Task: estimate the HSE06 result for the complex formed by an yttrium dopant on a hafnium site and a scandium dopant on a hafnium site in m-hafnium oxide (charge -1, spin 1/2, about C1 symmetry, nucleus: Sc with 7 O at 2.06 to 2.26 Å, part of the defect, 2.15 Å from the atom with the most spin) (remark: this charge is never the stable one).
Answer: N↑ − N↓ in the atom's Voronoi cell -0.011 electrons, integrated s spin density inside the atomic PAW sphere -0.001 electrons, atomic p spin population ρp (PAW sphere) -0.002 electrons and d-orbital spin population in the atom's PAW sphere -0.011 electrons

Task: estimate the r²SCAN on HSE06 geometries result for the complex formed by a fluorine dopant on an oxygen site and a carbon dopant on an oxygen site in ordered Hf0.5Zr0.5O2 [Pc] (polar orthorhombic phase, Hf and Zr in alternate (001) planes, charge -2, spin 1/2, on the O site with 1 Hf and 2 Zr at a mean 2.11 Å and the O site with 2 Hf and 2 Zr at a mean 2.19 Å, about C1 symmetry, nucleus: Zr with 7 O at 2.08 to 2.22 Å, 3.31 Å from the atom with the most spin).
Answer: N↑ − N↓ in the atom's Voronoi cell 0.133 electrons

Q: What does PBEsol on HSE06 geometries give for the complex formed by the silicon vacancy and a sulfur dopant on a carbon site in 4H-silicon carbide (4H polytype, charge -1, spin 1/2, on the hexagonal site of C and the quasi-cubic site of Si, about C1 symmetry, nucleus: Si with 4 C at 1.84 to 1.89 Å, 1.84 Å from the atom with the most spin)?
A: The N↑ − N↓ in the atom's Voronoi cell is 0.012 electrons.

Task: estimate the DD-PBE0 on HSE06 geometries result for a manganese dopant on a lanthanum site in hexagonal lanthanum oxide (charge +1, spin 3/2, about Cs symmetry, nucleus: La with 7 O at 2.32 to 2.71 Å, 3.36 Å from the atom with the most spin, mean of 3 alike) (remark: this charge is never the stable one).
Answer: N↑ − N↓ in the atom's Voronoi cell 0.004 electrons

Q: What does HSE06 give for the complex formed by the oxygen vacancy and an yttrium dopant on an aluminum site in sapphire (alumina) (charge -1, spin 1/2, about C1 symmetry, nucleus: Y with 7 O at 2.12 to 2.99 Å, part of the defect and with the most spin)?
A: The N↑ − N↓ in the atom's Voronoi cell is 0.363 electrons, the integrated s spin density inside the atomic PAW sphere is 0.007 electrons, the atomic p spin population ρp (PAW sphere) is 0.073 electrons, the d-orbital spin population in the atom's PAW sphere is 0.352 electrons and the f-orbital spin population in the atom's PAW sphere is 0.011 electrons.

Task: estimate the r²SCAN on HSE06 geometries result for Au on Ga's site in zinc-blende GaAs [F-43m] (charge 0, spin 1, about C3v symmetry, nucleus: Ga with 4 As at 2.43 to 2.45 Å, 4.12 Å from the atom with the most spin, mean of 3 alike) (remark: the ground state is unsure; sensitive to the k-mesh).
Answer: N↑ − N↓ in the atom's Voronoi cell 0.001 electrons

Q: What does HSE06 give for the complex formed by a fluorine dopant on an oxygen site and a carbon dopant on an oxygen site in m-zirconia (charge 0, spin 1/2, on the O site with 4 Zr at a mean 2.21 Å and the O site with 3 Zr at a mean 2.09 Å, about C1 symmetry, nucleus: Zr with 6 O at 2.07 to 2.33 Å and 1 C at 2.20 Å, 2.2 Å from the atom with the most spin) (remark: this charge is never the stable one)?
A: The N↑ − N↓ in the atom's Voronoi cell is 0.003 electrons, the atomic p spin population ρp (PAW sphere) is 0.001 electrons, the d-orbital spin population in the atom's PAW sphere is -0.002 electrons and the f-orbital spin population in the atom's PAW sphere is 0.001 electrons.

Task: estimate the PBEsol on HSE06 geometries result for the nitrogen–vacancy pair in diamond-cubic germanium [Fd-3m] (at the measured lattice, charge -2, spin 1/2, about Cs symmetry, nucleus: Ge with 4 Ge at 2.45 to 2.47 Å, 4.28 Å from the atom with the most spin, mean of 2 alike) (remark: probably depends on the cell's size; sensitive to the k-mesh).
Answer: N↑ − N↓ in the atom's Voronoi cell 0.020 electrons

Task: estimate the r²SCAN on HSE06 geometries result for the complex formed by a magnesium dopant on a zinc site and a lithium dopant on a zinc site in IGZO (InGaZnO4) [P2/m] (Ga and Zn ordered in rows, charge 0, spin 1/2, about C1 symmetry, nucleus: Ga with 5 O at 1.87 to 2.11 Å, 1.91 Å from the atom with the most spin).
Answer: N↑ − N↓ in the atom's Voronoi cell -0.011 electrons

Task: estimate the DD-PBE0 on HSE06 geometries result for a zinc dopant on a tin site in rutile tin dioxide [P42/mnm] (charge +2, spin 2, about C2v symmetry, nucleus: Sn with 6 O at 2.02 to 2.19 Å, 3.72 Å from the atom with the most spin, mean of 4 alike) (remark: a lower, rearranged state exists).
Answer: N↑ − N↓ in the atom's Voronoi cell -0.007 electrons

Task: estimate the r²SCAN on HSE06 geometries result for the complex formed by the chromium interstitial and a substitutional indium impurity in diamond cubic silicon [Fd-3m] (charge 0, spin 5/2, about C3v symmetry, nucleus: Si with 4 Si at 2.35 to 2.36 Å, 4.52 Å from the atom with the most spin, mean of 3 alike).
Answer: N↑ − N↓ in the atom's Voronoi cell 0.009 electrons

Q: What does HSE06 give for Co on Ti's site in rutile TiO2 [P42/mnm] (charge -1, spin 2, about D2h symmetry, nucleus: Ti with 6 O at 1.90 to 1.99 Å, 2.93 Å from the atom with the most spin, mean of 2 alike) (remark: the ground state is unsure)?
A: The N↑ − N↓ in the atom's Voronoi cell is -0.003 electrons, the integrated s spin density inside the atomic PAW sphere is -0.001 electrons and the d-orbital spin population in the atom's PAW sphere is -0.004 electrons.

Task: estimate the DD-PBE0 on HSE06 geometries result for S on P's site next to a vacancy of Ga in zinc-blende GaP [F-43m] (charge 0, spin 1, about C3v symmetry, nucleus: Ga with 4 P at 2.36 to 2.38 Å, 2.36 Å from the atom with the most spin, mean of 6 alike).
Answer: N↑ − N↓ in the atom's Voronoi cell 0.019 electrons

Q: What does DD-PBE0 on HSE06 geometries give for Ga on Al's site next to interstitial H in wurtzite AlN [P63mc] (charge 0, spin 1/2, about Cs symmetry, nucleus: Ga with 4 N at 1.94 to 1.95 Å, part of the defect, 2.46 Å from the atom with the most spin) (remark: this charge is never the stable one)?
A: The N↑ − N↓ in the atom's Voronoi cell is 0.000 electrons.

Task: estimate the r²SCAN on HSE06 geometries result for a substitutional platinum impurity in diamond (carbon) (charge -2, spin 1, about C3v symmetry, nucleus: Pt with 7 C at 1.89 to 2.52 Å, part of the defect and with the most spin) (remark: the ground state is unsure).
Answer: N↑ − N↓ in the atom's Voronoi cell 0.583 electrons

Q: What does HSE06 give for the rhodium interstitial in beta-silicon nitride [P63/m] (charge +1, spin 1, about S6 symmetry, nucleus: Rh with 6 N at 2.46 Å and 6 Si at 2.81 Å, part of the defect and with the most spin)?
A: The N↑ − N↓ in the atom's Voronoi cell is 1.641 electrons, the integrated s spin density inside the atomic PAW sphere is 0.001 electrons, the atomic p spin population ρp (PAW sphere) is -0.001 electrons and the d-orbital spin population in the atom's PAW sphere is 1.596 electrons.